| Formula | Symmetry | System | Theory | Average electron effective mass [m_e] |
|---|---|---|---|---|
| Ag₄HgGe₂S₇ | Cc, No. 9 | - | HSE06 with spin-orbit coupling where it matters, over all directions | 0.20 |
| Ga₂GeS | I4̄2d, No. 122 | - | HSE06 with spin-orbit coupling where it matters, over all directions | 0.11 |
| MgHg3S4 | P-43m | - | r2SCAN+rVV10, without spin-orbit coupling, over all directions | 0.12 |
| Zn2GaO2N | Cmc21 | - | HSE06 with spin-orbit coupling where it matters, over all directions | 0.23 |
| Ca3Ge2As4 | P21/c | - | HSE06 with spin-orbit coupling where it matters, over all directions | 0.56 |
| MgHg₂Te₃ | Cc, No. 9 | - | r2SCAN+rVV10, without spin-orbit coupling, over all directions | 0.08 |
| ordered Ga₀.₅Al₀.₅I₂ | Pnna, No. 52 | - | r2SCAN | 1.02 |
| Sr2GaTaO6 | I4/m | carriers: electrons | HSE06 without spin-orbit coupling, over all directions | 1.40 |
| ordered Ga₀.₂₅Al₀.₇₅N | Pm, No. 6 | - | r2SCAN, without spin-orbit coupling, over all directions | 0.30 |
| zircon-type ScVO₄ | I4₁/amd, No. 141 | - | r2SCAN | 1.13 |
| LuGaO₃ | P6₃cm, No. 185 | - | r2SCAN, without spin-orbit coupling, over all directions | 0.38 |
| CdClF | P4/nmm, No. 129 | - | r2SCAN+rVV10, without spin-orbit coupling, over all directions | 0.28 |